DFT results

SnBaAg₂S₄ [I222, orthorhombic] was studied in r2SCAN+rVV10, where its formation enthalpy equals -0.93 eV atom⁻¹.
Fe₅Rb₂O₈ [C2, monoclinic] was studied in r2SCAN, where its atomic volume equals 16.5 Å³/atom.
Within r2SCAN+D4, Bi₄TeSe₂ [R3̄m, rhombohedral] is found to have a magnetic moment of 0.00 μ_B/atom.
Within HSE06, NiRbO₂ [C2/m, monoclinic] is found to have a calculated energy band gap of 3.11 eV.
Bi₃Sb [R3m, rhombohedral] was studied in r2SCAN+rVV10, where its mass density equals 9.06 g/cm3, its energy above the convex hull of competing phases equals 9 meV/atom, its atomisation energy per atom equals 2.61 eV atom⁻¹ and its electronic density of states at the Fermi level N(EF) equals 0.06 per eV per atom.
Within r2SCAN+rVV10, Mn₂La₂O₃Se₂ [I4/mmm, tetragonal] is found to have a formation enthalpy of -2.58 eV atom⁻¹.
Within r2SCAN, Be₁₅Ni₈Ta₆ [Fm3̄m, cubic] is found to have a calculated energy band gap of 0.00 eV.
Within HSE06, HfGa₂Se₄ [R3m, rhombohedral] is found to have a calculated energy band gap of 0.86 eV.
Within r2SCAN+U, Ni2Cr2O7 [C2/m] is found to have an atomic volume of 11.4 Å³/atom.
TcCrLi₂O₄ [Cm, monoclinic] was studied in r2SCAN+rVV10, where its formation enthalpy equals -2.07 eV atom⁻¹.
Within r2SCAN+D4, C10S4Cl4 [P-1] is found to have a mass density of 2.07 g/cm3 and an energy above the convex hull of competing phases of 188 meV/atom.
Within vdW-DF-cx, SbAsP₂Se₆ [P1, triclinic] is found to have a formation enthalpy of -0.08 eV atom⁻¹.
Within r2SCAN, ZnAu₅Pm [P4/nmm, tetragonal] is found to have a mass density of 14.88 g/cm3 and an electronic density of states at the Fermi level N(EF) of 0.386 per eV per atom.
Pb₃Te₂Se [Imm2, orthorhombic] was studied in r2SCAN, where its formation enthalpy equals -0.54 eV atom⁻¹.
Pd₃SrGe₂ [Imma, orthorhombic] was studied in r2SCAN, where its atomic volume equals 18.7 Å³/atom.
BaLi₂SiSe₄ [I4̄2m, tetragonal] was studied in r2SCAN+rVV10, where its magnetic moment equals 0.00 μ_B/atom.
Within r2SCAN+U, V₅Li₂O₁₂ [P1, triclinic] is found to have an atomic volume of 13.5 Å³/atom.
Within r2SCAN, Cu₂NiMn₂ [C2/m, monoclinic] is found to have an atomic volume of 12.2 Å³/atom.
Pb₂Te₂O₇ [Ima2, orthorhombic] was studied in r2SCANh, where its calculated direct gap Eg^dir equals 2.46 eV, its calculated E_gap with SO coupling equals 2.40 eV, its mass density equals 7.75 g/cm3 and its energy above the convex hull of competing phases equals 132 meV/atom.
Within r2SCAN, Mo2IrB6 [Cmcm] is found to have an atomic volume of 9.3 Å³/atom.
MnSrN₂ [I4̄2d, tetragonal] was studied in PBEsol, where its mass density equals 5.31 g/cm3 and its electronic density of states at the Fermi level N(EF) equals 0.47 per eV per atom.
Ir₅Y₂B₄ [Cmmm, orthorhombic] was studied in r2SCAN, where its magnetic moment equals 0.00 μ_B/atom.
Within RPBE, AlWTi₂ [Fm3̄m, cubic] (compare: structure) is found to have a volume calculated with the RPBE functional of 16.41 Å³/atom and a RPBE formation energy of -0.234 eV atom⁻¹.
LuHfFe4 [F-43m] was studied in r2SCAN, where its magnetic moment equals 1.19 μ_B/atom.
Sn₅Ni₃Cs [P6/mmm, hexagonal] was studied in r2SCAN, where its atomic volume equals 26.1 Å³/atom.
Al₂Rb₂Se₃S [P1, triclinic] was studied in DD-r2SCANH with spin-orbit coupling, where its calculated energy band gap equals 4.95 eV.
Within r2SCAN, NiMnAs [Cmc2₁, orthorhombic] is found to have a mass density of 7.44 g/cm3, an energy above the convex hull of competing phases of 42 meV/atom, an atomisation energy per atom of 3.96 eV atom⁻¹ and an electronic density of states at the Fermi level N(EF) of 0.26 per eV per atom.
Within r2SCAN, TiAcO₃ [Pm3̄m, cubic] is found to have a mass density of 8.40 g/cm3, an energy above the convex hull of competing phases of 5 meV/atom, an atomisation energy per atom of 6.85 eV atom⁻¹ and an electronic density of states at the Fermi level N(EF) of 0.35 per eV per atom.
Within a study of an altermagnet's splitting in HSE06 (with r2SCAN's k-mesh correction), NiTcO₄H₂ [Fdd2, orthorhombic] (remark: from a coarse k-mesh) is found to have a mean AM spin splitting at the HSE06 level of 0.062 eV.
Y2Cu5Be12 [R3m] was studied in PBE, where its formation enthalpy equals -0.15 eV atom⁻¹.
Within r2SCAN+D4, WSe₂ [P6̄m2, hexagonal] is found to have a magnetic moment of 0.00 μ_B/atom.
Within HSE06, Sm4Fe3GeO12 [R-3] is found to have a mass density of 7.47 g/cm3 and an energy above the convex hull of competing phases of 81 meV/atom.